Calculated properties

At the LDA level, a free-standing 2D crystal of orthorhombic MoSSe (Pnnm) (thickness of 2 layers) (remark: doubtful) shows an electron effective mass m* of 0.84 m_e.

According to PBEsol, Ag2Ga2SSe3 (C2) has an electron effective mass m* of 0.07 m_e.

At the HSE06 level, orthorhombic Ag<sub>2</sub>GeTe<sub>3</sub> (Cmc2<sub>1</sub>) shows an electron effective mass m* of 0.09 m_e.

According to mBJ, tetragonal Sc<sub>4</sub>SiGeO<sub>10</sub> (I-4m2) has an electron effective mass m* of 0.87 m_e.